Calculated properties

Within r²SCAN, BeMoO<sub>3</sub> (space group P2<sub>1</sub>/c, #14) is found to have a volume of 9.2 Å³/atom.

Within r²SCAN, NiPd<sub>2</sub>Hg (space group P4/mmm, #123) is found to have a volume of 15.2 Å³/atom.

Within r²SCAN, AuAl<sub>5</sub>Si<sub>4</sub> (space group Cmcm, #63) is found to have a volume of 18.6 Å³/atom.

Within r²SCAN, Sc<sub>4</sub>AlN<sub>5</sub> (space group P3m1, #156) is found to have a volume of 11.4 Å³/atom.

Within r²SCAN, Mg<sub>3</sub>IrO<sub>5</sub> (space group P2<sub>1</sub>/m, #11) (NM calculation) is found to have a volume of 9.9 Å³/atom.

Ca<sub>3</sub>TiOS<sub>4</sub> (space group Pca2<sub>1</sub>, #29) was studied in r²SCAN, where its volume equals 22.0 Å³/atom.

YAg<sub>2</sub>ScO<sub>4</sub> (space group P2/c, #13) was studied in r²SCAN, where its volume equals 15.1 Å³/atom.

MgW<sub>2</sub>CoP<sub>4</sub> (space group P-6m2, #187) was studied in r2SCAN+rVV10, where its volume equals 14.5 Å³/atom.

Within r2SCAN+U, CuOsO<sub>3</sub> (space group C2/m, #12) is found to have a volume of 14.1 Å³/atom.

SrTiC (space group P2<sub>1</sub>/m, #11) was studied in r²SCAN, where its volume equals 25.3 Å³/atom.

Within r²SCAN, PtSnO4 (space group P2/m) is found to have a volume of 11.5 Å³/atom.

MoNi<sub>2</sub>Cu (space group Pmmn, #59) was studied in r²SCAN, where its volume equals 11.9 Å³/atom.